Simulation summary

Y4SnBi3 intermetallic (space group Pm-3m) | r2SCAN+rVV10 | n(Y 4d) per atom summed over filled states 2.0 | n(Sn 5s) per atom summed over filled states 1.4 | occupied Sn 5s band centre relative to E_F -6.77 eV | n(Sn 5p) per atom summed over filled states 3.1 | occupied Sn 5p band centre relative to E_F -1.17 eV | n(Bi 6s) per atom summed over filled states 1.6
NbRu3 intermetallic (space group P63/mmc) | DFT (r2SCAN) | formation enthalpy -0.14 eV atom⁻¹
TaMnFeAl intermetallic (space group F-43m) | DFT (r2SCAN) | reflectivity at 450 nm 48 % | reflectivity at 550 nm 47 % | reflectivity at 633 nm 52 % | reflectivity at 650 nm 51 %
C6H14N4O4S (space group C2/c) | hybrid DFT (HSE06) | computed direct gap E_g^dir 6.43 eV | computed band-gap energy (incl. SOC) 6.43 eV
nickel rhodium germanide (Ni2RhGe) (space group P21) | DFT (r2SCAN) | average Bader charge of Ni 0.06 e | average Bader charge of Rh -0.45 e | average Bader charge of Ge 0.32 e
Cl2 Ge1 Pm2 (space group R-3m) | r2SCAN+rVV10 | m_e* (DOS) 1.4 m_e | conduction band effective density of states N_c at 300 K 4.3e+19 cm⁻³ | energy distance from the lowest conduction band to the next 2.06 eV | hole effective mass m_p* 1.0 m_e | density of states effective mass of holes 2.3 m_e | valence band effective density of states N_v at 300 K 8.9e+19 cm⁻³
MgTi5Ir6 intermetallic (space group Immm) | DFT (r2SCAN) | formation enthalpy -0.89 eV atom⁻¹
Hf2Ni2Be15 (space group R-3m) | DFT (r2SCAN) | Ni quadrupolar coupling magnitude 13.8 MHz | highest nuclear quadrupole resonance frequency of nickel 6.91 MHz
sodium silver magnesium bromide (NaAgMg2Br6) (space group C2/c) | r2SCAN+rVV10 | average Bader charge of Na 0.88 e | average Bader charge of Ag 0.55 e | average Bader charge of Mg 1.69 e | average Bader charge of Br -0.80 e
Hf1 Li2 O6 Te1 (space group R3) | DFT (r2SCAN) | convex hull distance ΔE_hull 0.0 meV atom⁻¹ | E_coh per atom 5.21 eV atom⁻¹ | density 6.52 g/cm3 | ΔH_f (incl. SOC) -2.317 eV atom⁻¹
barium silver oxide (Ba3AgO) (space group C2/m) | r2SCAN+rVV10 | interband contribution to ε_2 at 3 eV 4.1 | interband contribution to ε_2 at 5 eV 3.5
ordered Ba2Sb0.5P0.5 (space group C2/c) | r2SCAN+rVV10 | average Bader charge of Ba 0.97 e | average Bader charge of Sb -1.97 e | average Bader charge of P -1.88 e
sodium samarium yttrium sulfide (Na3SmY2S6) (space group C2/m) | DFT (r2SCAN) | average volume per atom 23.0 Å³ per atom
Se2 Te1 (space group C2) | r2SCAN+rVV10 | band gap pressure coefficient -202 meV/GPa | computed dE_g/d ln V 3.47 eV | computed V(∂E_g^dir/∂V) 4.13 eV | hydrostatic bulk modulus 17.2 GPa
MgTiCu2 intermetallic (space group P4/mmm) | DFT (r2SCAN) | net magnetic moment μ 0.00 μB/atom
manganese titanium vanadium oxide (MnTiV4O12) (space group C2) | r2SCAN+U | elastic constant C11 102 GPa | elastic constant C12 56.5 GPa | elastic constant C13 28.5 GPa | elastic constant C22 100 GPa | elastic constant C23 26.5 GPa | elastic constant C33 84.7 GPa
hydrogen iodide (space group C2/c) | r2SCAN+rVV10 | computed E_gap 3.51 eV
Zr2Pt3 intermetallic (space group Cmcm) | DFT (r2SCAN) | reflectivity at 450 nm 42 % | reflectivity at 550 nm 41 % | reflectivity at 633 nm 39 % | reflectivity at 650 nm 38 %
C10H5FN2 (space group P-1) | r2SCAN+rVV10 shifted to the HSE06 gap | computed E_onset − E_g 0.08 eV | direct optical absorption onset E_onset at 10 μm⁻¹ 3.19 eV | optical absorption coefficient for vertical transitions at a wavelength of 589 nm 0.00 per μm | ideal PCE at 0.5 μm absorber thickness (direct transitions only) 3.0 %
ruthenium iridium oxide (RuIrO4) (space group I41md) | DFT (r2SCAN) | lightness (L*) 57 | CIELAB red-green coordinate a* 21 | yellowness (b*) 13 | C* value in CIELAB color space 25
Cu2Au12Zn5 intermetallic (space group C2/m) | DFT (r2SCAN) | Fermi-level DOS including spin-orbit effects 0.30 per eV per atom
F1 O4 Sb3 (space group Cc) | DFT (r2SCAN) | n(Sb 5s) per atom summed over filled states 1.5 | band center ε_5s − E_VBM of occupied Sb states -5.99 eV | n(Sb 5p) per atom summed over filled states 1.5 | band center ε_5p − E_VBM of occupied Sb states -3.62 eV | n(O 2p) per atom summed over filled states 5.0 | band center ε_2p − E_VBM of occupied O states -3.25 eV
CrSbS3 (space group Pnma) | r2SCAN+rVV10 | m_e* (DOS) 1.7 m_e | conduction band effective density of states N_c at 300 K 5.6e+19 cm⁻³ | E(next same-spin CB) − E(lowest CB) 0.00 eV | exchange splitting between the conduction band minima of the two spin channels 0.05 eV | hole effective mass m_p* 0.83 m_e | density of states effective mass of holes 0.57 m_e
laurionite-type lead hydroxide iodide | DFT (r2SCAN) | n(Pb 6s) per atom summed over filled states 1.9 | band center ε_6s − E_VBM of occupied Pb states -6.20 eV | n(Pb 6p) per atom summed over filled states 1.2 | band center ε_6p − E_VBM of occupied Pb states -2.92 eV | n(O 2p) per atom summed over filled states 4.9 | band center ε_2p − E_VBM of occupied O states -3.70 eV